DFT results

gaseous AlCl(OH2), name: aquachloroaluminium
functional: ωB97M-V//ωB97X-D3(BJ)
lowest-energy spin multiplicity: 1

gaseous PdCl⁻, anion of: palladium monochloride
functional: ωB97M-V//ωB97X-D3(BJ)
lowest-energy spin multiplicity: 1

gaseous TiBr
functional: ωB97M-V//PBE0-D3(BJ)
spin multiplicity 2S+1 of the electronic ground state: 4

gaseous WBr2
functional: ωB97M-V//PBE0-D3(BJ)
remark: a ground state's spin is unsure
spin multiplicity 2S+1 of the electronic ground state: 5

gaseous MoBr2(CO)4, name: dibromotetracarbonylmolybdenum
functional: ωB97M-V//ωB97X-D3(BJ)
lowest-energy spin multiplicity: 3

gaseous AlH(PH3), name: hydrido(phosphine)aluminium
functional: ωB97M-V//ωB97X-D3(BJ)
lowest-energy spin multiplicity: 1

gaseous ZrCp(OH), name: (cyclopentadienyl)(hydroxo)zirconium
functional: ωB97M-V//ωB97X-D3(BJ)
lowest-energy spin multiplicity: 3

gaseous SiEt
functional: ωB97M-V//PBE0-D3(BJ)
spin multiplicity 2S+1 of the electronic ground state: 2